First-principles data

hexagonal PrCdTl intermetallic in P6_3/mmc, no. 194 / DFT-r2SCAN / formation energy: -0.44 eV/atom
monoclinic C9H14O2 in P2_1, no. 4 / r2SCAN+rVV10 / mean atomic volume: 7.9 Å^3/atom
CaMg2Au2Ga2 in R-3m / DFT-r2SCAN / maximum ρλ over the transport axes: 16.1 ×10⁻¹⁶ Ω m²
triclinic C26H24CuN6O6 in P-1, no. 2 / r2SCAN+rVV10 / ΔE_hull: 203 meV per atom / cohesive energy: 5.08 eV/atom / calculated density: 1.61 g/cm³
triclinic C20H15N3O2 in P-1, no. 2 / r2SCAN+rVV10 / average QTAIM charge of C: 0.24 e / average QTAIM charge of H: 0.10 e / average QTAIM charge of O: -1.20 e / average QTAIM charge of N: -1.31 e
orthorhombic KNiScF6 (potassium nickel scandium fluoride) in Imma, no. 74 / r2SCAN+U / a-axis hole effective mass: 1.9 mₑ
orthorhombic iron(III) antimonate (FeSbO4) in Cmmm, no. 65 / r2SCAN+U / net magnetic moment μ: 0.00 μB per atom
orthorhombic YCu2Zn5 intermetallic in Immm, no. 71 / DFT-r2SCAN / C_abs/V of a small sphere in water (400–700 nm): 21 μm²/μm³ / C_abs/V of a small sphere in water (700–1350 nm): 2.7 μm²/μm³